Computed values

W₃Ta₅N₈ in #12
functional: r2SCAN
density of states within about 0.4 eV of the Fermi level: 0.352 states/eV per atom
highest zone-centre vibration of the computed cell: 617.6 cm⁻¹
energy of mixing from WN and TaN in the P63mc structure: -13.95 meV/atom

GaAl₂La₃Ca₃Si₃ in #5
functional: PBEsol
density of states within about 0.4 eV of the Fermi level: 0.599 states/eV per atom
shear modulus (Hill average): 33.84 GPa
Young's modulus (Hill average): 84.35 GPa
highest zone-centre vibration of the computed cell: 338.4 cm⁻¹
energy of mixing from CaLaGaSi and CaLaAlSi in the Amm2 structure: 0.875 meV/atom
Poisson's ratio (Hill average): 0.246

Sn₈AuAgIr₂ in #139, applied [001]–[100] shear of +2.25%
functional: PBEsol
density of states within about 0.4 eV of the Fermi level: 0.431 states/eV per atom
energy relative to the unstrained cell: 0.786 meV/atom
shear stress: 0.503 GPa

Ge2SSe3 in C2/m
functional: LDA
density of states within about 0.4 eV of the Fermi level: 0.311 states/eV per atom